α-PbO₂-type (TiO₂)_8 cell with Ga occupying 3 and Ta occupying 3 of the Ti positions, P1, one SQS, σij = 0
functional: HSE06 on r²SCAN+rVV10 geometries
remark: not checked against measurements; the α-PbO2-type cell's phonons weren't tested
calculated band gap: 4.78 eV